1. monoclinic Na2TlGdCl6 in P21: r²SCAN enthalpy of formation -2.12 eV per atom
2. cubic Be<sub>3</sub>As<sub>2</sub> in Ia-3, cubic, without spin polarization: r²SCAN+rVV10 enthalpy of formation -0.14 eV per atom
3. YAgTe2 in R-3m: r²SCAN+rVV10 density 6.50 g/cm³, energy relative to competing phases 61 meV atom⁻¹, cohesive energy E<sub>c</sub> 4.14 eV per atom [observed: YAgTe2 (trigonal, CuScS2 type, P3m1): density 6.6 g/cm³ (X-ray)]
4. cubic GeAs<sub>4</sub>S<sub>8</sub> in F-43m, cubic: r²SCAN+rVV10 mean atomic volume 22.2 Å³/atom
5. tetragonal RuCuAl<sub>2</sub> in P4/mmm, tetragonal: r²SCAN enthalpy of formation -0.55 eV per atom
6. hexagonal Ni<sub>2</sub>Si<sub>3</sub> in P6<sub>3</sub>/mmc, hexagonal: r²SCAN total magnetic moment per atom 0.00 μB per atom
7. AuIn7Te4Se16 in I-4: r²SCAN+rVV10 density 5.83 g/cm³, energy relative to competing phases 61 meV atom⁻¹, cohesive energy E<sub>c</sub> 3.08 eV per atom
8. Hf<sub>3</sub>AlC<sub>2</sub> MAX phase in P6<sub>3</sub>/mmc, hexagonal, face: (1 0 0), rich: C: r²SCAN surface energy of the most stable (100) termination in the C-rich limit 2.03 J/m², work function of the most stable (100) termination in the C-rich limit 3.90 eV
9. triclinic Sb<sub>5</sub>Se<sub>5</sub>S<sub>2</sub> in P1, triclinic, (001) surface: r²SCAN surface energy 0.07 J/m²
10. orthorhombic Ru<sub>2</sub>Ir in Cmcm, orthorhombic: r²SCAN enthalpy of formation -0.06 eV per atom
11. cubic Zr<sub>3</sub>In in Pm-3m, cubic: r²SCAN density 7.25 g/cm³, cohesive energy E<sub>c</sub> 5.17 eV per atom, electronic density of states at the Fermi level N(E<sub>F</sub>) 0.705 per eV per atom
12. orthorhombic Cs<sub>2</sub>NiAs<sub>2</sub> in Cmcm, orthorhombic: r²SCAN+rVV10 total magnetic moment per atom 0.00 μB per atom
13. HgTe in P3221: HSE calculated direct gap E<sub>g</sub>^dir 1.19 eV [observed: HgTe (F-43m): band gap 0.0 eV (300 K)]
14. monoclinic In<sub>4</sub>Se<sub>5</sub>S in C2/m, monoclinic: r²SCAN mean atomic volume 25.7 Å³/atom
15. rhombohedral CrSiSe<sub>3</sub> in R-3, rhombohedral: r²SCAN+rVV10 enthalpy of formation -0.67 eV per atom
16. tetragonal La<sub>2</sub>Te in I4/mmm, tetragonal, (001) surface: r²SCAN+rVV10 surface energy 0.91 J/m²
17. Ag12Al11SbSe12S12 in P1: r²SCANh total magnetic moment per atom 0.00 μB per atom
18. monoclinic CsPdAs in P2<sub>1</sub>/c, monoclinic: r²SCAN bulk modulus K 27 GPa
19. orthorhombic Sm<sub>2</sub>Cu<sub>2</sub>Tl in Cmmm, orthorhombic: RPBE (remark: −1.50 eV on another face) *OH adsorption energy ΔE from RPBE -1.83 eV
20. rhombohedral Ca<sub>2</sub>Al<sub>3</sub>Si in R-3m, rhombohedral: r²SCAN mean atomic volume 20.2 Å³/atom
21. triclinic MnIn<sub>3</sub>Al<sub>8</sub>Sb<sub>12</sub> in P1, triclinic: r²SCAN+rVV10 density 4.71 g/cm³, energy relative to competing phases 43 meV atom⁻¹, cohesive energy E<sub>c</sub> 3.31 eV per atom, electronic density of states at the Fermi level N(E<sub>F</sub>) 0.19 per eV per atom
22. rhombohedral Ti<sub>2</sub>VC<sub>2</sub> in R-3m, rhombohedral, without spin polarization: r²SCAN enthalpy of formation -0.72 eV per atom
23. tetragonal Sc3AgN (103) surface in I4/mcm: r²SCAN vacuum work function 3.05 eV
24. orthorhombic Na<sub>4</sub>(AsO<sub>4</sub>)(OH) in Pnma, orthorhombic: r²SCAN+rVV10 density 3.10 g/cm³, energy relative to competing phases -12 meV atom⁻¹, cohesive energy E<sub>c</sub> 3.98 eV per atom